First-principles data

Within transition-state theory with Eckart tunneling on PW6B95-D3(BJ)//ωB97X-D3(BJ), the gas-phase ligand exchange Ru(C2H5)Cp(CO)2 + AlH3 → RuHCp(CO)2 + AlH2(C2H5) (remark: not checked against measurements) is found to have a log10 of the rate constant in cm³ molecule⁻¹ s⁻¹ (100 °C, high-pressure limit) of -26.2, a log10 of the rate constant in cm³ molecule⁻¹ s⁻¹ (200 °C, high-pressure limit) of -23.6, a log10 of the rate constant in cm³ molecule⁻¹ s⁻¹ (300 °C, high-pressure limit) of -21.8 and a log10 of the rate constant in cm³ molecule⁻¹ s⁻¹ (400 °C, high-pressure limit) of -20.6.

Within hybrid DFT (HSE06), polar orthorhombic (Pca21) Hf0.5Zr0.5O2 with Lu on 6.25% of the cation sites and Ta on 6.25% of the cation sites (stress-free, one quasi-random Hf14Zr14Lu2Ta2O64 cell, single domain, axis 1 the long one and 3 along the polarization as counted from fluorite) (remark: not checked against measurements) is found to have an elastic constant C11 of 355 GPa, an elastic constant C22 of 407 GPa, an elastic constant C33 of 398 GPa, an elastic constant C23 of 130 GPa, an elastic constant C13 of 102 GPa and an elastic constant C12 of 136 GPa.

One He atom in amorphous ZrSiO4 (at one cell's bottleneck, in a ring of 3 Zr, 2 Si and 5 O atoms, centred 1.99 Å from the nearest atom of the undisturbed glass, closest contact He to O 2.15 Å) was studied in transition-state theory on r²SCAN+rVV10 (remark: this method missed its lab check on average over such films; a learned potential made the glass; uncertain by an order of magnitude or more; a real film may be far more permeable), where its log10 of the permeability in mol/(m s Pa) (that cell's, dilute gas, 25 °C) equals -24.9, its log10 of the permeability in mol/(m s Pa) (that cell's, dilute gas, 200 °C) equals -20.6, its log10 of the permeability in mol/(m s Pa) (that cell's, dilute gas, 400 °C) equals -18.5 and its log10 of the permeability in mol/(m s Pa) (that cell's, dilute gas, 900 °C) equals -16.3.

Within r²SCAN+rVV10, the etch step (*O)3SiF + HF(g) + H2O(g) → (*O)2SiF2 + *OH + H2O(g) (HF breaking the Si-O back bond, with H2O as the proton's relay) on α-cristobalite SiO2(101) surface with a coverage of 4.9 F/nm² (cell area 1.63 nm²) (remark: not checked against measurements; a better way to the gas may need less) is found to have a desorption energy of the gaseous product of 0.64 eV.

an isolated neutral La–Au atom pair (lowest electronic state identified) was studied in scalar-relativistic r²SCAN, where its energy of the next electron configuration found above the lowest (1.1 Å apart) equals 0.77 eV, its energy of the next electron configuration found above the lowest (1.2 Å apart) equals 0.96 eV, its energy of the next electron configuration found above the lowest (1.3 Å apart) equals 0.95 eV, its energy of the next electron configuration found above the lowest (1.4 Å apart) equals 0.88 eV, its energy of the next electron configuration found above the lowest (1.5 Å apart) equals 0.69 eV and its energy of the next electron configuration found above the lowest (1.6 Å apart) equals 0.49 eV.

Sn(C) in 4H-silicon carbide (4H, hexagonal carbon site, neutral charge state) was studied in r²SCAN + T-matrix (remark: not checked against measurements), where its resonant phonon-scattering frequency equals 4.0 THz.

Within r²SCAN+rVV10, Cr(CO)6/c-TaN(100), clean surface, distorted (adsorbed as the whole molecule, 0.65 per square nanometre) (remark: the thin slab distorts; the surface is metastable, as it has a lower form; at best metastable, as a reacted form is lower in r2SCAN+rVV10) is found to have a net Bader charge on the adsorbate of -2.32 e and a work function change on adsorption of 0.97 eV.

An O atom (neighbours Ga at 1.83 Å (which has 4 O), Ga at 1.90 Å (3 O), In at 2.27 Å (6 O); 4.88 Å from the defect) at an O vacancy holding one H (charge 0; as H on metal; the missing O was bonded to 2 Ga and 1 Zn; nearest metals Ga at 1.9 Å, Zn at 2.5 Å, Ga at 2.9 Å, Ga at 3.0 Å and In at 3.6 Å) in amorphous InGaZnO4 (a-InGaZnO4) was studied in LAK on r²SCAN geometries (remark: not checked against measurements; a learned potential made the glass; this form is never the stable one in HSE06), where its isotropic ¹⁷O hyperfine coupling equals -29.6 MHz, its principal ¹⁷O hyperfine value (smallest in size) equals -18.1 MHz, its principal ¹⁷O hyperfine value (middle in size) equals -18.4 MHz and its principal ¹⁷O hyperfine value (largest in size) equals -52.5 MHz.

Within HSE06-D3(BJ)//r²SCAN+rVV10, the etch step (*N)SiF3 + HF(g) → *NH + SiF4(g) (HF breaking the last Si-N back bond; once the site has reacted with 2 HF) on β-Si3N4(0001) with 6.0 OH and 6.0 NH per nm² (1.50 nm² cell) (remark: one edge is a state of the slab's back; the reference surface relaxed to a lower form; the surface is metastable, as it has a lower form) is found to have a calculated gap of the thin slab with its surface states (before the step) of 5.02 eV, a highest occupied level of the slab (before the step, relative to vacuum) of -7.38 eV, a lowest unoccupied level of the slab (before the step, relative to vacuum) of -2.36 eV, a calculated gap of the thin slab with its surface states (after the step, with any gaseous product gone) of 5.02 eV, a highest occupied level of the slab (after the step, with any gaseous product gone, relative to vacuum) of -7.06 eV and a lowest unoccupied level of the slab (after the step, with any gaseous product gone, relative to vacuum) of -2.04 eV.

Within PBE0-D3(BJ), the gas-phase reaction MoF5(NHtBu) → MoF5 + NHtBu (remark: not checked against measurements) is found to have a bond dissociation enthalpy at 298 K of 204.4 kJ/mol and a reaction entropy at 298 K and 1 bar of 211 J/(mol K).

the gas-phase reaction AlH2(CH2CHCH2) → AlH(CH2CHCH2) + H was studied in a collision-limit estimate on ωB97M(2)//PBE0-D3(BJ) with Lindemann falloff (remark: not checked against measurements), where its log10 of an upper bound on the rate constant in s⁻¹ (300 °C, in 100 Pa of N2) equals -14.9.

Within RPBE, Pd_n (n = 3) on O-precovered Ru(0001) (¼ ML O in hcp hollows, 2×2 periodicity) (most stable structure located, not reacted with the substrate) (remark: the same calculation in r2SCAN+rVV10 missed its lab check; rests on an intact structure that is metastable against reacting with the surface) is found to have a binding energy per atom against isolated adatoms (positive if bound) of 0.04 eV, an energy to detach one atom as an isolated adatom of 0.21 eV and a binding energy per atom against free atoms (positive if bound) of 2.67 eV.

interstitially incorporated Tl in amorphous SiO2 (total cell charge +1, mean over cells of the lowest-energy site) was studied in DFT (r2SCAN) (remark: this method missed its lab check; a learned potential made the glass), where its distance from Tl to its nearest atom equals 2.88 Å.

Within r²SCAN-D4//ωB97X-D3(BJ), gas-phase negative ion formation via e⁻ + GeF2Br → GeF2 + Br⁻ (remark: not checked against measurements) is found to have a thermochemical threshold energy at 0 K of -1.97 eV.

Within PBE0-D3(BJ)/SMD//B3LYP-D4, the aqueous reaction H2O2 + H10Si5 (SMILES [SiH2]1[SiH2][SiH2][SiH2][SiH2]1) → H2O + H10OSi5 (SMILES O1[SiH2][SiH2][SiH2][SiH2][SiH2]1) (1 M undissociated species in pure water, implicit solvent only) (remark: checked against only a few measurements) is found to have a Gibbs energy of reaction at 25 °C of -461.3 kJ/mol.

wurtzite AlN doped with 16.7% B on the cation sites ((0001) film, -3% biaxial strain, Al40B8N48 SQS cell, homogeneous polarization switching via the h-BN-like structure) was studied in HSE06 on r²SCAN+rVV10 geometries, where its calculated band gap (at the transition state) equals 4.37 eV.